[DFT-r2SCAN] amorphous multicomponent oxide with In, Ga and Zn cations in a mole ratio of 5:1:6, O atom (bonded to 2 In and 1 Zn; 2.73 Å from the defect) at an O vacancy with one H 2.1 Å away (charge -1; as H on metal; the missing O was bonded to 2 In and 2 Zn; the metals nearest to the vacant site are In at 1.4 Å, Zn at 2.2 Å, Zn at 2.6 Å, Zn at 2.7 Å and In at 2.7 Å) (remark: such values missed their lab check; a learned potential made the glass; the structure isn't a minimum in HSE06; it may ionize in a larger cell; metals trap two of the electrons, and in HSE06 such forms are almost never as stable as charge +1): quadrupole coupling C_Q of ¹⁷O = 4.17 MHz, field-gradient asymmetry η = 0.09
[DFT-r2SCAN] amorphous In-Ga oxide (In:Ga = 1:2), O atom (neighbours Ga at 1.84 Å (which has 4 O), Ga at 1.90 Å (5 O), Ga at 1.98 Å (5 O); 2.42 Å from the defect) at an O vacancy with two H 3.5 and 4.1 Å away (charge 0; as two H on metals; the missing O was bonded to 1 In and 2 Ga; the metals nearest to the vacant site are Ga at 2.0 Å, In at 2.0 Å, Ga at 2.3 Å, In at 3.0 Å and In at 3.5 Å) (remark: such values missed their lab check; a learned potential made the glass): quadrupole coupling C_Q of ¹⁷O = 5.05 MHz, field-gradient asymmetry η = 0.47
[HSE06 on r²SCAN geometries] amorphous multicomponent oxide with In, Ga and Zn cations in a mole ratio of 1:2:1, O atom (bonded to 2 In and 1 Ga; 3.21 Å from the defect) at an O vacancy with one H 3.9 Å away (charge -1; as H on metal; the missing O was bonded to 2 Ga and 1 Zn; the metals nearest to the vacant site are Ga at 1.3 Å, Ga at 2.1 Å, In at 2.1 Å, Ga at 3.3 Å and Ga at 3.4 Å) (remark: such values missed their lab check; a learned potential made the glass; metals trap two of the electrons, and in HSE06 such forms are almost never as stable as charge +1): quadrupole coupling C_Q of ¹⁷O = 4.86 MHz
[LAK on r²SCAN geometries] indium zinc oxide (amorphous, 2 In per 1 Zn), O atom (bonded to 2 In and 1 Zn; 3.33 Å from the defect) at an O vacancy (charge +2; the missing O was bonded to 2 In and 2 Zn; nearest metals Zn at 2.0 Å, In at 2.2 Å, Zn at 2.3 Å, In at 2.4 Å and In at 3.6 Å) (remark: such values missed their lab check; a learned potential made the glass; includes a lasting rearrangement of the glass): quadrupole coupling C_Q of ¹⁷O = 4.11 MHz